transition-state theory on rev-vdW-DF2//r2SCAN+rVV10 predicts that the reaction Si-H* + Zr(NMe2)4 → Si-Zr(NMe2)3* + HNMe2 (ligand exchange on a hydrogen-ended surface) on H-saturated Si(100)-(2×1) dimer surface, one H per dimer atom (1.18 nm² supercell) (remark: not checked against measurements) has a lg(k/s⁻¹), adsorbed state → TS, at 100 °C of 6.2, a lg(k/s⁻¹), adsorbed state → TS, at 200 °C of 7.5, a lg(k/s⁻¹), adsorbed state → TS, at 300 °C of 8.3 and a lg(k/s⁻¹), adsorbed state → TS, at 400 °C of 8.8.
transition-state theory on RPBE//r2SCAN+rVV10 predicts that the reaction Si2H5* + H* → SiH2* + SiH4(g) (elimination from an adsorbed fragment; the group's SiH3 leaves with the other site's H, and its Si atom bonds to that site) at the two atoms of one dimer (Ge-Si2H5 and Ge-H) on H-terminated Si(001)-(2×1) except at the reaction site (2.36 nm² supercell) (remark: not checked against measurements; a lower path may exist) has a decadic logarithm of the kinetic constant for passing over the barrier, k in s⁻¹, at 400 °C of -0.8, a decadic logarithm of the kinetic constant for passing over the barrier, k in s⁻¹, at 600 °C of 2.9, a decadic logarithm of the kinetic constant for passing over the barrier, k in s⁻¹, at 800 °C of 5.2 and a decadic logarithm of the kinetic constant for passing over the barrier, k in s⁻¹, at 1000 °C of 6.8.
transition-state theory on HSE06-D3(BJ)//r2SCAN+rVV10 predicts that the reaction O-GaEt2* + H2O → O-GaEt(OH)* + C2H6 (co-reactant's ligand exchange; following O-H* + GaEt3 → O-GaEt2* + C2H6; the grafted Ga is bonded to one O and one OH of the surface) on α-cristobalite SiO2(101) with 4.9 single Si-OH groups per nm² (1.63 nm² supercell) (remark: r2SCAN+rVV10 missed its lab check on barriers) has a lg(k/s⁻¹), adsorbed state → TS, at 400 °C of 3.5.